Calculated properties

[HSE06 ΔSCF on r2SCAN geometries] amorphous InGaZnO₄, Zn atom (neighbours O at 1.98, 1.98, 2.02 and 2.05 Å; nearest metal Ga at 2.98 Å; 2.67 Å from the defect) at an O vacancy (charge +2; the missing O was bonded to 1 In, 1 Ga and 1 Zn; nearest metals Ga at 2.3 Å, In at 2.5 Å, Zn at 2.7 Å, Ga at 2.7 Å and Ga at 3.2 Å) (remark: not checked against measurements; a learned potential made the glass; without the cell's charged background, about 0.2 eV higher per unit of positive charge): Zn 2p XPS binding energy shift vs. the mean over Zn atoms in the defect-free film = 0.65 eV